{"compound": "SrTiNi2Zn", "space_group": "Amm2, #38", "system": "+2% biaxial (001) strain at constant perpendicular cell length", "method": "optB86b-vdW", "electronic density of states near the Fermi level (within about 0.2 eV) [states/eV per atom]": 0.939}